Calculated properties

OH(ads) on CH$_{2}$CHCH$_{2}$-precovered Mo(110) with a CH$_{2}$CHCH$_{2}$ areal density of 2.7 × 10^14 cm⁻², surface cell area 1.12 nm²
functional: rev-vdW-DF2
shortest bond from adsorbate O to surface Mo: 2.14 Å
O-H bond length within the adsorbate: 0.97 Å

MeSO3H adsorbed on bare β-Mo2N(001), molecular adsorbate, areal density 0.69 nm⁻²
functional: vdW-DF2
remark: the surface is metastable, as it has a lower form; at best metastable, as a reacted form is lower in r2SCAN+rVV10
shortest bond from adsorbate O to surface Mo: 2.39 Å